formula	symmetry	system	theory	remark	result
β-Si3N4	P63/m	Os on Si's site, net spin 0 μB at charge -2 and 1 μB at charge -3	HISS	one charge is never the lowest (negative U); the spin is unsure; such values missed their lab check	relaxation energy (charge -2, from the geometry of charge -3) 1.35 eV; Huang Rhys factor (charge -2, from the geometry of charge -3) 29; effective phonon energy (charge -2, along the -2/-3 configuration coordinate) 42 meV; relaxation energy (charge -3, from the geometry of charge -2) 0.97 eV; Huang Rhys factor (charge -3, from the geometry of charge -2) 22; effective phonon energy (charge -3, along the -2/-3 configuration coordinate) 37 meV
α-quartz SiO2	P3221	interstitial C, net spin 1 μB at charge +1 and 0 μB at charge 0	HSE06	one charge is never the lowest (negative U); the same atoms are lower as another defect; such values missed their lab check	relaxation energy (charge +1, from the geometry of charge 0) 1.19 eV; Huang Rhys factor (charge +1, from the geometry of charge 0) 19; effective phonon energy (charge +1, along the +1/0 configuration coordinate) 53 meV; relaxation energy (charge 0, from the geometry of charge +1) 1.31 eV; Huang Rhys factor (charge 0, from the geometry of charge +1) 19; effective phonon energy (charge 0, along the +1/0 configuration coordinate) 60 meV
4H-silicon carbide	-	rhenium at the silicon position, Si(k) site, total magnetization 1 μ_B (q = +2) and 2 μ_B (q = +1)	HSE06	such values missed their lab check	relaxation energy (charge +2, from the geometry of charge +1) 0.33 eV; Huang Rhys factor (charge +2, from the geometry of charge +1) 3.8; effective phonon energy (charge +2, along the +2/+1 configuration coordinate) 78 meV; relaxation energy (charge +1, from the geometry of charge +2) 0.33 eV; Huang Rhys factor (charge +1, from the geometry of charge +2) 3.9; effective phonon energy (charge +1, along the +2/+1 configuration coordinate) 79 meV
silicon (Si)	-	interstitial niobium, spin-polarized, total moment 1 μB at charge state 0 and 0 μB at charge state -1	r2SCAN	such values missed their lab check	relaxation energy (charge 0, from the geometry of charge -1) 0.06 eV; Huang Rhys factor (charge 0, from the geometry of charge -1) 2.6; effective phonon energy (charge 0, along the 0/-1 configuration coordinate) 25 meV; relaxation energy (charge -1, from the geometry of charge 0) 0.06 eV; Huang Rhys factor (charge -1, from the geometry of charge 0) 2.3; effective phonon energy (charge -1, along the 0/-1 configuration coordinate) 26 meV
hafnium oxide (HfO$_{2}$)	Pca2$_{1}$	vacant oxygen site, O site in a shell of 4 Hf, mean radius 2.18 Å, charge states 0 and -1 with net moments of 0 μB and 1 μB respectively	HSE06	such values missed their lab check	relaxation energy (charge 0, from the geometry of charge -1) 0.87 eV; Huang Rhys factor (charge 0, from the geometry of charge -1) 26; effective phonon energy (charge 0, along the 0/-1 configuration coordinate) 26 meV; relaxation energy (charge -1, from the geometry of charge 0) 0.76 eV; Huang Rhys factor (charge -1, from the geometry of charge 0) 22; effective phonon energy (charge -1, along the 0/-1 configuration coordinate) 25 meV
gallium nitride (GaN)	-	niobium at the gallium position, spin-polarized, total moment 1 μB at charge state +1 and 2 μB at charge state 0	HISS	such values missed their lab check	relaxation energy (charge +1, from the geometry of charge 0) 0.71 eV; Huang Rhys factor (charge +1, from the geometry of charge 0) 12; effective phonon energy (charge +1, along the +1/0 configuration coordinate) 57 meV; relaxation energy (charge 0, from the geometry of charge +1) 0.69 eV; Huang Rhys factor (charge 0, from the geometry of charge +1) 12; effective phonon energy (charge 0, along the +1/0 configuration coordinate) 53 meV